First-principles data

Within r2SCAN on HSE06 geometries, substitutional gallium on the zirconium site complexed with substitutional nitrogen on the oxygen site in m-ZrO₂ (charge +3, spin 1/2, on the O site with 3 Zr at a mean 2.09 Å, about C1 symmetry, nucleus: Zr with 7 O at 2.03 to 2.43 Å, 3.44 Å from the atom with the most spin) is found to have a ⁹¹Zr quadrupole coupling constant CQ of -43.5 MHz and a Voronoi spin population of the atom of 0.005 electrons.